DFT results

formula & space group & system & theory & remark & result \\
\hline
4H-SiC & - & complex formed by a Cl atom occupying a C lattice site and a C vacancy (Cl$_{C}$–V$_{C}$), C(h)–C(h) pair, M = 1 μB (q = 0), M = 0 μB (q = -1) & DD-r2SCAN & such values missed their lab check & Franck-Condon photoionization energy for electron release from charge -1 1.09 eV; vertical emission energy for recombination of a valence band hole with the defect in charge state -1 2.42 eV; vertical hole photoionization energy of the defect in charge state 0 3.46 eV \\
GaN & - & Os atom occupying a Ga lattice site (Os$_{Ga}$), N↑ − N↓ equivalent to 0 μB at q = +1 and 1 μB at q = 0 & DFT-HSE06 & such energies were too low in their lab check & Franck-Condon photoionization energy for electron release from charge 0 1.03 eV; vertical emission energy for recombination of a valence band hole with the defect in charge state 0 2.19 eV \\
baddeleyite-type HfO$_{2}$ & - & complex formed by a F atom occupying an O lattice site and an interstitial H atom (F$_{O}$–H$_{i}$), oxygen site having 3 hafnium neighbours, mean distance 2.08 Å, excess of spin-up over spin-down worth 0 μB at charge 0 and 1 μB at charge -1 & DFT-r2SCAN & one charge is never the lowest (negative U); one charge would lose its carrier to a band; such energies were too low in their lab check & Franck-Condon photoionization energy for electron release from charge -1 0.65 eV \\
monoclinic ZrO$_{2}$ & P2$_{1}$/c, #14 & Zr vacancy (V$_{Zr}$), total spin moment of 1 μB in the -1 charge state and 0 μB in the -2 charge state, with a metastable structure in the -1 charge state & DFT-r2SCAN & one charge is never the lowest (negative U); the host also self-traps holes; such energies were too low in their lab check & vertical hole photoionization energy of the defect in charge state -1 2.69 eV \\
β-Si$_{3}$N$_{4}$ & - & Sb atom occupying a N lattice site (Sb$_{N}$), nitrogen site having 3 silicon neighbours, mean distance 1.74 Å, excess of spin-up over spin-down worth 0 μB at charge 0 and 1 μB at charge -1 & HISS & it has rearranged away from the named sites; one charge is never the lowest (negative U); such values missed their lab check & Franck-Condon photoionization energy for electron release from charge -1 2.87 eV; vertical emission energy for recombination of a valence band hole with the defect in charge state -1 3.75 eV \\
β-Ga$_{2}$O$_{3}$ & C2/m, #12 & Fe atom occupying a Ga lattice site (Fe$_{Ga}$), gallium site having 6 oxygen neighbours, mean distance 2.00 Å, excess of spin-up over spin-down worth 5 μB at charge 0 and 4 μB at charge -1 & DD-r2SCAN & this level is far from its measurements; such values missed their lab check & Franck-Condon photoionization energy for electron release from charge -1 2.02 eV \\
ZnGaInO$_{4}$ & P2/m, #10 & Mn atom occupying a Ga lattice site (Mn$_{Ga}$), cation-ordered cell, M = 4 μB at charge 0, M = 5 μB at charge -1 & DD-r2SCAN & such values missed their lab check & Franck-Condon photoionization energy for electron release from charge -1 2.34 eV; vertical emission energy for recombination of a valence band hole with the defect in charge state -1 1.74 eV \\
ordered Hf$_{0.5}$Zr$_{0.5}$O$_{2}$ & Pc, #7 & Mg atom occupying a Hf lattice site (Mg$_{Hf}$), N↑ − N↓ equivalent to 1 μB at q = -1 and 0 μB at q = -2 & DFT-HSE06 & one charge is never the lowest (negative U); the host also self-traps holes; such energies were too low in their lab check & vertical hole photoionization energy of the defect in charge state -1 2.51 eV \\